Simulation summary

spin-polarized r2SCAN+rVV10 on geometries relaxed without spin predicts that an orthorhombic (Pca2_1) HfO<sub>2</sub>(001) ferroelectric capacitor with Ti-terminated TiN(111) electrodes at zero bias (8 cation planes thick, rock-salt TiN strained to fit the film, abrupt single-domain model, polarization counted from cubic fluorite, with 1/2 O removed and 1/2 F added for each outermost cation at its top interface, at the top electrode) (remark: the same calculation in r2SCAN+rVV10 missed its lab check; includes any change in the interface's bonding) has a change in electron barrier height on polarisation reversal (pointing away from the electrode minus towards it) of 0.37 eV.
spin-polarized r2SCAN+rVV10 on geometries relaxed without spin predicts that an MFM capacitor at 0 V (ferroelectric: tetragonal P4mm PbZr<sub>0.5</sub>Ti<sub>0.5</sub>O<sub>3</sub> (001), both electrodes: V (001)) (16 cation planes thick, ending in (Zr,Ti)O2 below and PbO above, ordered alloy, bcc V strained to fit the film, single domain, at the bottom electrode) (remark: the same calculation in r2SCAN+rVV10 missed its lab check; the electrode is strained by up to 5.3%; a band edge is near the Fermi level in r2SCAN+rVV10, so carriers may spill into the film; an interface reacted; carriers spilled into the film in r2SCAN+rVV10, so barriers and fields reflect a pinned band edge, not the interface; includes any change in the interface's bonding) has a change in electron barrier height on polarisation reversal (pointing away from the electrode minus towards it) of 0.52 eV.